{"formula": "monoclinic Mg₃O₄Zn", "sg": "Cm, #8", "case": "Mg–Zn antisite pair, charge: 0", "xc": "DFT-r2SCAN", "energy to exchange two nearby atoms [eV]": 0.00}
{"formula": "tetragonal AuSi₃Sr", "sg": "I4mm, #107", "case": "Au–Si antisite pair, charge: 0", "xc": "DFT-r2SCAN", "energy to exchange two nearby atoms [eV]": 0.46}
{"formula": "orthorhombic CdO₂Rb₂", "sg": "Pbcn, #60", "case": "Cd–Rb antisite pair, charge: 0", "xc": "DFT-r2SCAN", "energy to exchange two nearby atoms [eV]": 1.50}
{"formula": "monoclinic magnesium dimolybdate", "sg": "P2₁/c, #14", "case": "Mg–Mo antisite pair, charge: 0", "xc": "DFT-r2SCAN", "energy to exchange two nearby atoms [eV]": 4.91}
{"formula": "orthorhombic copper(I) dicyanamide", "sg": "Cmcm, #63", "case": "C–N antisite pair, charge: 0", "xc": "r2SCAN+rVV10", "energy to exchange two nearby atoms [eV]": 1.80}
{"formula": "Ag2Cu(NO3)4", "sg": "P-1", "case": "Ag and Cu on each other's sites, charge: 0", "xc": "DFT-r2SCAN", "energy to exchange two nearby atoms [eV]": 0.89}
{"formula": "rhombohedral Cs₄F₁₂Fe₂KLi", "sg": "R-3m, #166", "case": "Cs–K antisite pair, charge: 0", "xc": "r2SCAN+U", "energy to exchange two nearby atoms [eV]": 1.19}
{"formula": "orthorhombic Ga₃PdSr", "sg": "Cmcm, #63", "case": "Ga–Pd antisite pair, charge: 0", "xc": "DFT-r2SCAN", "energy to exchange two nearby atoms [eV]": 0.53}
{"formula": "cubic LiTCB", "sg": "P-43m, #215", "case": "B–Li antisite pair, charge: 0", "xc": "DFT-r2SCAN", "energy to exchange two nearby atoms [eV]": 5.90}
{"formula": "BaNd2O4", "sg": "Pnma", "case": "Ba and Nd on each other's sites, charge: 0", "xc": "DFT-r2SCAN", "energy to exchange two nearby atoms [eV]": 1.47}
{"formula": "orthorhombic BeFr₂H₄", "sg": "Pnma, #62", "case": "Be–Fr antisite pair, charge: 0", "xc": "DFT-r2SCAN", "remark": "ends as another defect, in which an exchanged atom lies far from the site that it was given", "energy to exchange two nearby atoms [eV]": 3.62}
{"formula": "B19 MoPt", "case": "Mo–Pt antisite pair, charge: 0", "xc": "DFT-r2SCAN", "energy to exchange two nearby atoms [eV]": 1.04}